When the (11-20) surface of RhCoPt2 in R-3m (9.4 Å film) is calculated with HSE06 (remark: doubtful), the work function is 4.6 eV.